First-principles data

PET-OMat-S (machine-learned potential) run on HfN2W [P-6] finished: elastic constant C44 = 163.8 GPa, Poisson's ratio (Voigt–Reuss–Hill average) = 0.281, longitudinal sound velocity vl (polycrystalline) = 5.894 km s⁻¹, speed of sound (shear waves, polycrystal) = 3.256 km s⁻¹, elastic Debye temperature θD = 475.9 K
MACE-MPA-0 (machine-learned potential) run on Ba2FeNbO6 [P4/mmm] (remark: not the ground state) finished: elastic constant C44 = 82.07 GPa, Poisson's ratio (Voigt–Reuss–Hill average) = 0.264, longitudinal sound velocity vl (polycrystalline) = 6.258 km s⁻¹, speed of sound (shear waves, polycrystal) = 3.546 km s⁻¹, elastic Debye temperature θD = 487.3 K
PET-OMAD-S (machine-learned potential) run on Al5Nb [P6322] finished: elastic constant C44 = 101.8 GPa
DFT-PBE run on B2 CuSc finished: elastic constant C44 = 47.72 GPa, intraband plasma frequency ωp (isotropic average) = 5.090 eV, (ρλ)_avg over directions = 9.854 10⁻¹⁶ Ω m², Poisson's ratio (Voigt–Reuss–Hill average) = 0.300, longitudinal sound velocity vl (polycrystalline) = 5.234 km s⁻¹, speed of sound (shear waves, polycrystal) = 2.799 km s⁻¹
MACE-MPA-0 (machine-learned potential) run on As4Ba8H2O [I4/mmm] finished: elastic constant C44 = 12.03 GPa, Poisson's ratio (Voigt–Reuss–Hill average) = 0.293, longitudinal sound velocity vl (polycrystalline) = 3.383 km s⁻¹, speed of sound (shear waves, polycrystal) = 1.829 km s⁻¹, elastic Debye temperature θD = 191.7 K
MACE-MPA-0 (machine-learned potential) run on Ba3Nb2O9Zr [P-3m1] finished: elastic constant C44 = 82.64 GPa
Stillinger-Weber (force field) run on wurtzite CdSe [P63mc] finished: elastic constant C44 = 28.93 GPa [experiment: C44 = 13.17 GPa (hexagonal)]
PBE+D3 run on Cd5Hg2S6Te [R3m] finished: elastic constant C44 = 11.31 GPa, Poisson's ratio (Voigt–Reuss–Hill average) = 0.381, longitudinal sound velocity vl (polycrystalline) = 3.567 km s⁻¹, speed of sound (shear waves, polycrystal) = 1.563 km s⁻¹, elastic Debye temperature θD = 175.2 K
EAM (force field) run on NiAg [R-3m] finished: elastic constant C44 = 33.45 GPa
PBE+D3(BJ) run on InK2Tl [F-43m] finished: elastic constant C44 = 11.53 GPa, Poisson's ratio (Voigt–Reuss–Hill average) = 0.250, longitudinal sound velocity vl (polycrystalline) = 2.390 km s⁻¹, speed of sound (shear waves, polycrystal) = 1.380 km s⁻¹, elastic Debye temperature θD = 143.8 K
DFT (r2SCAN) run on W finished: elastic constant C44 = 146.5 GPa [experiment: C44 = 152.7 GPa (single crystal, 293 K, ultrasonic)]
SevenNet-l3i5 (machine-learned potential) run on MnNiP2 [P-3m1] finished: elastic constant C44 = 99.24 GPa, Poisson's ratio (Voigt–Reuss–Hill average) = 0.378, longitudinal sound velocity vl (polycrystalline) = 6.122 km s⁻¹, speed of sound (shear waves, polycrystal) = 2.708 km s⁻¹, elastic Debye temperature θD = 391.7 K
Stillinger-Weber (force field) run on Zn2STe [P3m1] finished: elastic constant C44 = 28.08 GPa, Poisson's ratio (Voigt–Reuss–Hill average) = 0.330, longitudinal sound velocity vl (polycrystalline) = 5.376 km s⁻¹, speed of sound (shear waves, polycrystal) = 2.708 km s⁻¹, elastic Debye temperature θD = 312.2 K
SCAN run on Ta [Im-3m] finished: elastic constant C44 = 59.86 GPa [experiment: C44 = 81.8 GPa (bcc, single crystal, 300 K, adiabatic)]
CHGNet 0.3.0 (machine-learned potential) run on MnO6Sr2Ti [P4/mmm] (remark: not the ground state) finished: elastic constant C44 = 78.62 GPa, Poisson's ratio (Voigt–Reuss–Hill average) = 0.271, longitudinal sound velocity vl (polycrystalline) = 6.690 km s⁻¹, speed of sound (shear waves, polycrystal) = 3.751 km s⁻¹, elastic Debye temperature θD = 543.4 K
MACE-MPA-0+D3(BJ) (machine-learned potential) run on S3Sb4Te3 [R3m] finished: elastic constant C44 = 23.54 GPa, Poisson's ratio (Voigt–Reuss–Hill average) = 0.278